DFT results

Calculations on Y-doped GaAs (F-43m, 6.9×10²⁰ cm⁻³, 3.12% of Ga sites substituted) (regularly spaced neutral dopants, constrained to the pristine r2SCAN cell, no SO coupling) with LAK on r²SCAN geometries (remark: not checked against measurements) yield a centroid of the Y d resonance in the conduction band with respect to the VBM of 2.41 eV, a minimum energy E<sub>min</sub> of the Y d-derived band in the CB (vs. VBM) of 2.17 eV, an Y d-level top in the CB (relative to VBM) of 2.76 eV, an Y d-level filling in the conduction band of 0.0 % and a degree of localisation on Y of the Y d level in the conduction band of 36 %.